Calculated properties

Crystal & Case & Theory & Remark & Result \\
\hline
clean (110) facet of W & reaction MoCl5 → MoCl4* + Cl* at a full inhibitor layer of benzaldehyde (bound by benzaldehyde → C7H5O* + ½ H2; 2.0 per nm²), 1.48 nm² supercell & optB88-vdW//r2SCAN+rVV10 & not checked against measurements; an unconfirmed saddle; other bonds change too; the inhibitors move aside, over an unknown barrier & apparent barrier (transition state vs. separated reactants) -0.47 eV; activation barrier from the adsorbed state 1.44 eV; inhibitor-induced shift in transition-state energy (inhibited minus uninhibited surface, each at its best site) 5.52 eV \\
4H-SiC(000-1) that is otherwise covered with H & reaction SiH2(g) + CH3* → CH2(SiH3)* (insertion in a surface bond) at a surface C atom, neighbouring C capped by H, 0.98 nm² simulation cell & ωB97M-V//r2SCAN+rVV10 & not checked against measurements; a structure isn't fully relaxed & apparent activation energy (TS relative to the separated reactants) 0.71 eV \\
dried a-SiO$_2$ substrate with strained Si exposed at the surface and free OH at 1.4 groups/nm² & reaction [C6H5N]H* + MoO2Cl2 → [C6H5N]MoO2Cl* + HCl at a full inhibitor layer of aniline (bound by aniline → C6H6N* + H*; 1.4 per nm²), 1.45 nm² supercell & optB88-vdW//r2SCAN+rVV10 & not checked against measurements; one patch of a glass that a learned potential made; the slab has a lower form & apparent barrier (transition state vs. separated reactants) 0.39 eV; activation barrier from the adsorbed state 1.18 eV; reaction energy from the separated reactants to the adsorbed products -0.11 eV; reaction energy between isolated reactants and isolated products 0.29 eV \\
a-Al$_2$O$_3$ with a surface OH coverage of 7.2 per nm² & reaction [C6H6N]* + WF6 → F* + [C6H6N]WF5 at a full inhibitor layer of aniline (bound by aniline + OH* → C6H6N* + H2O; 4.5 per nm²), 1.11 nm² supercell & r2SCAN+rVV10 & not checked against measurements; from a constrained structure, not a true saddle; one patch of a glass that a learned potential made; the slab has a lower form; the top may be a constrained point on the way into the layer & apparent barrier (transition state vs. separated reactants) 1.13 eV; activation barrier from the adsorbed state 1.44 eV \\
a-Si$_3$N$_4$ surface bearing 4.3 NH$_2$ groups and 4.3 NH groups per nm² & reaction Mo(CO)6 → MoC6O6(NH2)* (in which the surface's Si-N bond parts, with what it took from the surface in brackets) at a full inhibitor layer of benzenethiol (bound by PhSH + NH2* → C6H5S* + NH3; 3.4 per nm²), less one molecule per cell,, 1.16 nm² supercell & rev-vdW-DF2//r2SCAN+rVV10 & not checked against measurements; its edge-sharing tetrahedra may be unusually reactive; one patch of a glass that a learned potential made; the slab has a lower form & apparent barrier (transition state vs. separated reactants) 1.18 eV; activation barrier from the adsorbed state 1.58 eV; inhibitor-induced shift in transition-state energy (inhibited minus uninhibited surface, each at its best site) 0.14 eV; reaction energy from the separated reactants to the adsorbed products -0.17 eV \\
bare Ru(0001) & reaction Ti(NMe2)4 → C8H23N4Ti* + H* (by C-H scission; Ti(NMe2)4 = tetrakis(dimethylamido)titanium) at a full inhibitor layer of bis(dimethylamino)dimethylsilane (bound by SiMe2(NMe2)2 → SiC6H17N2* + ½ H2; 1.9 per nm²), less one molecule per cell,, 1.57 nm² cell & rev-vdW-DF2//r2SCAN+rVV10 & not checked against measurements & apparent barrier (transition state vs. separated reactants) -0.39 eV; activation barrier from the adsorbed state 0.61 eV; inhibitor-induced shift in transition-state energy (inhibited minus uninhibited surface, each at its best site) 2.25 eV; reaction energy from the separated reactants to the adsorbed products -1.24 eV \\
bare TiN(100) & reaction [C5H7O2]* + Ru(EtCp)2 → EtCp* + [C5H7O2]Ru(EtCp)* (Ru(EtCp)2 = bis(ethylcyclopentadienyl)ruthenium) at a full inhibitor layer of acetylacetone (enol) (bound by Hacac → C5H7O2* + ½ H2; 3.4 per nm²), less one molecule per cell,, 1.78 nm² cell & rev-vdW-DF2//r2SCAN+rVV10 & not checked against measurements; a structure isn't fully relaxed; from a constrained structure, not a true saddle & apparent barrier (transition state vs. separated reactants) 4.36 eV \\
disordered RuO2 layer on Ru(0001), with 3.8 OH per nm² (a model of ruthenium's native oxide) & reaction Ru(tmm)(CO)3 → Ru(tmm)(CO)2* + CO* (and then CO leaves to the gas; Ru(tmm)(CO)3 = tricarbonyl(trimethylenemethane)ruthenium), 1.57 nm² cell & r2SCAN+rVV10 & this method missed its lab check on barriers; one patch of a glass that a learned potential made & apparent barrier (transition state vs. separated reactants) 0.23 eV \\
amorphous HfO2 with 6.7 OH per nm² & reaction O-[C3H9Si]* + Hf(OtBu)4 → O-Hf(OtBu)3* + [C3H9Si]OtBu (Hf(OtBu)4 = tetrakis(tert-butoxo)hafnium) at a full inhibitor layer of (dimethylamino)trimethylsilane (bound by SiMe3(NMe2) + H* → SiC3H9* + C2H7N; 2.5 per nm²), less one molecule per cell,, 1.19 nm² cell & rev-vdW-DF2//r2SCAN+rVV10 & not checked against measurements; an unconfirmed saddle; one patch of a glass that a learned potential made & apparent barrier (transition state vs. separated reactants) 0.91 eV \\
hydrogenated amorphous silicon nitride (a-SiN:H, 20 at.% H, Si$_{44}$N$_{62}$H$_{26}$ supercell) & reaction Si-H + HF → Si-F + H2 of one molecule with one Si-H bond, one 1.48 Å bond selected for low TS energy, d(Si–H) = 1.48 Å and d(Si–N) = 1.71, 1.76, 1.79 Å at the attacked Si, leaving H bonded to 1 Si & rev-vdW-DF2 on r2SCAN+rVV10 geometries & barely checked against measurements; the glass is a bond-switching model; other bonds change too; probably about 0.2 eV too low, to judge by coupled cluster on molecules; the highest of 2 saddles; a higher saddle may lie on the way & TS energy (relative to the isolated molecule and bare glass) 0.70 eV; activation energy relative to the molecule's lowest-energy state next to the bond 1.59 eV \\
Zn$_2$SiO$_4$ glass & reaction Si-O + H2O → Si-OH + H-O of one molecule with one Si-O bond, min. found across such bonds & PBE0-D3(BJ) on r2SCAN+rVV10 geometries & barely checked against measurements; a learned potential made the glass; probably about 0.2 eV too low, to judge by coupled cluster on molecules; the search is unsure in glasses with a metal; the molecule may have easier ways to react & TS energy (relative to the isolated molecule and bare glass) -0.22 eV \\
hydroxylated monoclinic ZrO$_2$(-111) with 4.5 bridging OH nm⁻² & reaction O-H* + Ru(tmm)(CO)3 → O-Ru(CO)3(tmm·H)* (Ru(tmm)(CO)3 = tricarbonyl(trimethylenemethane)ruthenium) at a full inhibitor layer of butanethiol (bound by BuSH + OH* → C4H9S* + H2O; 3.0 per nm²), less one molecule per cell,, 1.33 nm² supercell & optB88-vdW//r2SCAN+rVV10 & not checked against measurements; an unconfirmed saddle & apparent barrier (transition state vs. separated reactants) 0.39 eV; activation barrier from the adsorbed state 1.53 eV; inhibitor-induced shift in transition-state energy (inhibited minus uninhibited surface, each at its best site) 0.27 eV \\